orthorhombic Al₃BP₂As₂ (Pmm2), neutral B vacancy (V_B), supercell size: 72 atoms by DFT-HSE06 (remark: doubtful) -> net spin moment of the cell 0.473 μB, largest spin moment on one atom 0.040 μB
monoclinic potassium dichloroiodate (KICl₂) (C2/c), neutral K interstitial (Kᵢ), supercell size: 32 atoms by DFT (LDA) -> net spin moment of the cell 1 μB, largest spin moment on one atom 0.181 μB